We ran r²SCAN on the La-Pd-Zn compound La<sub>2</sub>Pd<sub>2</sub>Zn<sub>15</sub> (space group No. 166) and found that its n(La 5d) per atom summed over filled states is 3.1, its occupied La 5d band center relative to the Fermi level is -2.07 eV, its n(La 4f) per atom summed over filled states is 0.2, its occupied La 4f band center relative to the Fermi level is -1.68 eV, its n(Pd 4d) per atom summed over filled states is 9.5 and its occupied Pd 4d band center relative to the Fermi level is -3.06 eV. We ran r²SCAN on the La-Cu-Al compound La<sub>2</sub>Cu<sub>3</sub>Al<sub>5</sub> (space group No. 72) and found that its n(Al 3p) per atom summed over filled states is 2.3 and its occupied Al 3p band center relative to the Fermi level is -2.65 eV. We ran r²SCAN on CsRu(SO<sub>4</sub>)<sub>2</sub> (space group No. 148) and found that its n(O 2p) per atom summed over filled states is 4.9 and its centre of gravity of the occupied O 2p states with respect to the top of the valence band is -4.88 eV. When yttrium scandium chromium boride (YScCr<sub>2</sub>B<sub>8</sub>) (space group No. 10) is calculated with r²SCAN, the n(Y 4d) per atom summed over filled states is 2.1, the occupied Y 4d band center relative to the Fermi level is -4.09 eV, the n(Sc 3d) per atom summed over filled states is 1.7, the occupied Sc 3d band center relative to the Fermi level is -3.24 eV, the n(Cr 3d) per atom summed over filled states is 5.0 and the occupied Cr 3d band center relative to the Fermi level is -2.67 eV. We ran r²SCAN+U on lithium neptunium tin bromide (LiNpSn<sub>2</sub>Br<sub>8</sub>) (space group No. 10) and found that its n(Np 6d) per atom summed over filled states is 1.7, its n(Np 5f) per atom summed over filled states is 4.2, its centre of gravity of the occupied Np 5f states with respect to the top of the valence band is -0.54 eV, its n(Sn 5s) per atom summed over filled states is 2.0, its centre of gravity of the occupied Sn 5s states with respect to the top of the valence band is -5.31 eV and its n(Sn 5p) per atom summed over filled states is 1.4. When C<sub>10</sub>H<sub>10</sub>Cl<sub>4</sub>CuN<sub>2</sub>S (space group No. 2) is calculated with r²SCAN+rVV10, the n(C 2p) per atom summed over filled states is 2.6, the centre of gravity of the occupied C 2p states with respect to the top of the valence band is -5.58 eV, the n(S 3p) per atom summed over filled states is 3.7, the centre of gravity of the occupied S 3p states with respect to the top of the valence band is -3.34 eV, the n(Cl 3p) per atom summed over filled states is 5.6 and the centre of gravity of the occupied Cl 3p states with respect to the top of the valence band is -1.69 eV. We ran r²SCAN on Cr2GeN (space group R-3m) and found that its n(N 2p) per atom summed over filled states is 4.2 and its occupied N 2p band center relative to the Fermi level is -5.67 eV. When cadmium hydroxyfluoride (space group No. 19) is calculated with r²SCAN, the n(Cd 4d) per atom summed over filled states is 9.9, the centre of gravity of the occupied Cd 4d states with respect to the top of the valence band is -5.82 eV, the n(O 2p) per atom summed over filled states is 5.2, the centre of gravity of the occupied O 2p states with respect to the top of the valence band is -2.62 eV, the n(H 1s) per atom summed over filled states is 0.3 and the centre of gravity of the occupied H 1s states with respect to the top of the valence band is -5.37 eV. We ran r²SCAN+U on cesium iron palladium fluoride (CsFePdF<sub>6</sub>) (space group No. 149) and found that its n(F 2p) per atom summed over filled states is 5.7 and its centre of gravity of the occupied F 2p states with respect to the top of the valence band is -3.42 eV. When the Hf-Zr-In compound Hf<sub>2</sub>ZrIn (space group No. 139) is calculated with r²SCAN, the n(Hf 5d) per atom summed over filled states is 3.0, the occupied Hf 5d band center relative to the Fermi level is -1.45 eV, the n(Zr 4d) per atom summed over filled states is 3.1, the occupied Zr 4d band center relative to the Fermi level is -1.54 eV, the n(In 5s) per atom summed over filled states is 1.1 and the occupied In 5s band center relative to the Fermi level is -6.32 eV. We ran r²SCAN+rVV10 on YInSn2Cl8 (space group P-1) and found that its n(Y 4d) per atom summed over filled states is 1.6, its n(In 5s) per atom summed over filled states is 1.9, its centre of gravity of the occupied In 5s states with respect to the top of the valence band is -1.85 eV, its n(In 5p) per atom summed over filled states is 0.7, its n(Sn 5s) per atom summed over filled states is 1.9 and its centre of gravity of the occupied Sn 5s states with respect to the top of the valence band is -4.69 eV. We ran r²SCAN on the Ba-Rh-In compound Ba<sub>3</sub>RhIn<sub>2</sub> (space group No. 15) and found that its n(In 5p) per atom summed over filled states is 2.9 and its occupied In 5p band center relative to the Fermi level is -1.52 eV. When RbYbGaTe3 (space group Cmcm) is calculated with r²SCAN+rVV10, the n(Rb 4p) per atom summed over filled states is 6.0, the occupied Rb 4p band center relative to the Fermi level is -12.35 eV, the n(Yb 5d) per atom summed over filled states is 1.7, the n(Yb 4f) per atom summed over filled states is 13.7, the occupied Yb 4f band center relative to the Fermi level is -0.41 eV and the n(Ga 4s) per atom summed over filled states is 1.2. We ran r²SCAN on barium niobium oxide (Ba<sub>8</sub>Nb<sub>7</sub>O<sub>24</sub>) (space group No. 156) and found that its n(Ba 5p) per atom summed over filled states is 5.9, its occupied Ba 5p band center relative to the Fermi level is -13.54 eV, its n(Nb 4d) per atom summed over filled states is 2.7, its occupied Nb 4d band center relative to the Fermi level is -5.99 eV, its n(O 2p) per atom summed over filled states is 5.0 and its occupied O 2p band center relative to the Fermi level is -5.04 eV. We ran r²SCAN on magnesium rhodium platinum boride (Mg<sub>2</sub>Rh<sub>4</sub>Pt<sub>2</sub>B) (space group No. 139) and found that its n(Rh 4d) per atom summed over filled states is 8.4, its occupied Rh 4d band center relative to the Fermi level is -2.48 eV, its n(Pt 5d) per atom summed over filled states is 9.0, its occupied Pt 5d band center relative to the Fermi level is -3.73 eV, its n(B 2p) per atom summed over filled states is 2.5 and its occupied B 2p band center relative to the Fermi level is -5.15 eV. We ran r²SCAN on Gd4N2Se2S (space group C2/m) and found that its n(Gd 5d) per atom summed over filled states is 1.7, its centre of gravity of the occupied Gd 5d states with respect to the top of the valence band is -2.29 eV, its n(Gd 4f) per atom summed over filled states is 7.1, its centre of gravity of the occupied Gd 4f states with respect to the top of the valence band is -3.64 eV, its n(N 2p) per atom summed over filled states is 4.0 and its centre of gravity of the occupied N 2p states with respect to the top of the valence band is -1.21 eV. We ran r²SCAN on ScPdGa2 (space group Pnma) and found that its n(Sc 3d) per atom summed over filled states is 1.8, its occupied Sc 3d band center relative to the Fermi level is -1.94 eV, its n(Pd 4d) per atom summed over filled states is 9.3, its occupied Pd 4d band center relative to the Fermi level is -3.46 eV, its n(Ga 4s) per atom summed over filled states is 1.1 and its occupied Ga 4s band center relative to the Fermi level is -6.80 eV. When AgAu<sub>2</sub>PS<sub>4</sub> (space group No. 23) is calculated with r²SCAN+rVV10, the n(Ag 4d) per atom summed over filled states is 9.9, the centre of gravity of the occupied Ag 4d states with respect to the top of the valence band is -3.35 eV, the n(Au 5d) per atom summed over filled states is 9.6, the centre of gravity of the occupied Au 5d states with respect to the top of the valence band is -3.40 eV, the n(P 3p) per atom summed over filled states is 2.8 and the n(S 3p) per atom summed over filled states is 4.5. When Li<sub>4</sub>Fe<sub>3</sub>Cr<sub>3</sub>Sn<sub>2</sub>O<sub>16</sub> (space group No. 1) is calculated with r²SCAN+U, the n(Fe 3d) per atom summed over filled states is 5.6, the centre of gravity of the occupied Fe 3d states with respect to the top of the valence band is -6.01 eV, the n(Cr 3d) per atom summed over filled states is 4.0, the centre of gravity of the occupied Cr 3d states with respect to the top of the valence band is -2.67 eV, the n(Sn 5s) per atom summed over filled states is 0.6 and the centre of gravity of the occupied Sn 5s states with respect to the top of the valence band is -6.80 eV. We ran r²SCAN on hexagonal lithium zinc antimonide and found that its n(Zn 3d) per atom summed over filled states is 10, its centre of gravity of the occupied Zn 3d states with respect to the top of the valence band is -7.95 eV, its n(Sb 5s) per atom summed over filled states is 1.7, its centre of gravity of the occupied Sb 5s states with respect to the top of the valence band is -9.86 eV, its n(Sb 5p) per atom summed over filled states is 4.6 and its centre of gravity of the occupied Sb 5p states with respect to the top of the valence band is -3.04 eV. When the Zr-Ru-Ga compound Zr<sub>2</sub>Ru<sub>4</sub>Ga<sub>3</sub> (space group No. 12) is calculated with r²SCAN, the n(Ga 4p) per atom summed over filled states is 2.2 and the occupied Ga 4p band center relative to the Fermi level is -3.67 eV. When Nb2O(PO4)2 (space group Cmce) is calculated with r²SCAN, the n(Nb 4d) per atom summed over filled states is 2.8, the centre of gravity of the occupied Nb 4d states with respect to the top of the valence band is -5.14 eV, the n(P 3p) per atom summed over filled states is 1.0, the centre of gravity of the occupied P 3p states with respect to the top of the valence band is -8.63 eV, the n(O 2p) per atom summed over filled states is 4.9 and the centre of gravity of the occupied O 2p states with respect to the top of the valence band is -6.31 eV. When the Ba-Ca compound Ba<sub>2</sub>Ca<sub>7</sub> (space group No. 189) is calculated with r²SCAN, the n(Ba 5p) per atom summed over filled states is 6.0 and the occupied Ba 5p band center relative to the Fermi level is -14.45 eV. We ran r²SCAN on MnIr7 (space group Fm-3m) and found that its n(Mn 3d) per atom summed over filled states is 5.5, its occupied Mn 3d band center relative to the Fermi level is -2.82 eV, its n(Ir 5d) per atom summed over filled states is 7.9 and its occupied Ir 5d band center relative to the Fermi level is -3.73 eV. We ran r²SCAN+rVV10 on copper gold gallium telluride (CuAuGa<sub>2</sub>Te<sub>4</sub>) (space group No. 82) and found that its n(Cu 3d) per atom summed over filled states is 9.8, its centre of gravity of the occupied Cu 3d states with respect to the top of the valence band is -2.43 eV, its n(Au 5d) per atom summed over filled states is 9.8, its centre of gravity of the occupied Au 5d states with respect to the top of the valence band is -4.06 eV, its n(Ga 4s) per atom summed over filled states is 1.2 and its centre of gravity of the occupied Ga 4s states with respect to the top of the valence band is -7.50 eV. We ran r²SCAN+rVV10 on lithium strontium indium chloride (LiSrIn<sub>2</sub>Cl<sub>5</sub>) (space group No. 36) and found that its n(In 5s) per atom summed over filled states is 1.9, its centre of gravity of the occupied In 5s states with respect to the top of the valence band is -2.42 eV, its n(In 5p) per atom summed over filled states is 0.8, its n(Cl 3p) per atom summed over filled states is 5.6 and its centre of gravity of the occupied Cl 3p states with respect to the top of the valence band is -3.16 eV. When rhombohedral Cs3RbK4Br8 (space group #166) is calculated with r²SCAN+rVV10, the n(Cs 5p) per atom summed over filled states is 6.0, the centre of gravity of the occupied Cs 5p states with respect to the top of the valence band is -6.30 eV, the n(Rb 4p) per atom summed over filled states is 6.0, the centre of gravity of the occupied Rb 4p states with respect to the top of the valence band is -8.99 eV, the n(K 3p) per atom summed over filled states is 6.0 and the centre of gravity of the occupied K 3p states with respect to the top of the valence band is -11.44 eV. We ran r²SCAN+U on bismuth cadmium plutonium oxide (BiCdPuO<sub>6</sub>) (space group No. 163) and found that its n(Pu 6d) per atom summed over filled states is 1.6, its centre of gravity of the occupied Pu 6d states with respect to the top of the valence band is -3.69 eV, its n(Pu 5f) per atom summed over filled states is 4.7, its centre of gravity of the occupied Pu 5f states with respect to the top of the valence band is -2.02 eV, its n(O 2p) per atom summed over filled states is 4.7 and its centre of gravity of the occupied O 2p states with respect to the top of the valence band is -2.37 eV. We ran r²SCAN on praseodymium nickel phosphide (PrNi<sub>2</sub>P<sub>2</sub>) (space group No. 139) and found that its n(Pr 5d) per atom summed over filled states is 2.5, its n(Ni 3d) per atom summed over filled states is 8.9, its occupied Ni 3d band center relative to the Fermi level is -2.35 eV, its n(P 3p) per atom summed over filled states is 3.7 and its occupied P 3p band center relative to the Fermi level is -4.84 eV. When the Dy-Fe-Ga compound Dy<sub>4</sub>FeGa<sub>12</sub> (space group No. 229) is calculated with r²SCAN, the n(Ga 4p) per atom summed over filled states is 2.0 and the occupied Ga 4p band center relative to the Fermi level is -3.42 eV. When the Zr-Ti-Mo-Pd compound ZrTiMoPd (space group No. 216) is calculated with r²SCAN, the n(Zr 4d) per atom summed over filled states is 3.0, the occupied Zr 4d band center relative to the Fermi level is -2.35 eV, the n(Ti 3d) per atom summed over filled states is 2.7, the occupied Ti 3d band center relative to the Fermi level is -1.70 eV, the n(Mo 4d) per atom summed over filled states is 5.6 and the occupied Mo 4d band center relative to the Fermi level is -1.54 eV. We ran r²SCAN on Ruddlesden-Popper SrLa<sub>2</sub>Al<sub>2</sub>O<sub>7</sub> and found that its n(La 5d) per atom summed over filled states is 1.2, its centre of gravity of the occupied La 5d states with respect to the top of the valence band is -2.29 eV, its n(La 4f) per atom summed over filled states is 0.2, its centre of gravity of the occupied La 4f states with respect to the top of the valence band is -1.51 eV, its n(Al 3p) per atom summed over filled states is 0.7 and its centre of gravity of the occupied Al 3p states with respect to the top of the valence band is -3.71 eV.